Computed values

aluminum niobate in Imm2, +1% (001) biaxial strain / GGA-PBEsol (remark: doubtful) / conduction-band effective mass 1.43 mₑ
calcium carbonate in Pnma, -1.6% (001) biaxial strain / r²SCAN / conduction-band effective mass 1.26 mₑ